1. freestanding (011)-oriented Hf0.5Zr0.5O2 thin film 5 cation layers thick, cut from the ferroelectric orthorhombic Pca2_1 phase, polar axis along c, alternating Hf and Zr planes, clean surfaces: one-shot HSE06 on r2SCAN+rVV10 orbitals and geometries (remark: not checked against measurements; includes the effect of the field from its faces' net charge; it may have no barrier to the lower form; only metastable) slab energy in excess of the bulk crystal divided by the total area of both surfaces 1.652 J m-2, energy above the bulk monoclinic (P21/c) polymorph 838.9 meV per cation
2. freestanding (011)-oriented HfO2 thin film 8 cation layers thick, cut from the ferroelectric orthorhombic Pca2_1 phase, polar axis: c, cell: 1x2 (74 Å²), positive face: F⁻ added, negative face: F replaces O, 1 of each per cell: r2SCAN+rVV10 (remark: not checked against measurements; includes the effect of the field from its faces' net charge) slab excess energy over the bulk crystal and isolated HF and H2O at 0 K, divided by the combined area of both faces 1.650 J m-2, E_form referenced to monoclinic P21/c bulk and free molecular HF and H2O at 0 K 522.9 meV per cation
3. freestanding (011)-oriented ZrO2 thin film 8 cation layers thick, cut from the ferroelectric orthorhombic Pca2_1 phase, c-axis polarization, 1 H2O added to each side of the slab, in-plane cell area 38 Å²: one-shot HSE06 on r2SCAN+rVV10 orbitals and geometries (remark: not checked against measurements; includes the effect of the field from its faces' net charge; it may have no barrier to the lower form; only metastable) slab energy in excess of the bulk crystal and free H2O at 0 K, divided by the total area of both surfaces 0.837 J m-2, energy with respect to the bulk monoclinic (P21/c) phase and isolated H2O at 0 K 309.3 meV per cation